DFT (r2SCAN) gives aluminium oxide in R-3c (corundum structure, (0001)[-1100] shear, all other stress components relaxed) (remark: past the first instability in r2SCAN) an interatomic distance of the most elongated Al-O neighbor pair at 21% applied shear strain of 2.377 Å, an interatomic distance of the most elongated Al-O neighbor pair at 22.8% applied shear strain of 2.437 Å and an interatomic distance of the most elongated Al-O neighbor pair at 24.5% applied shear strain of 2.504 Å.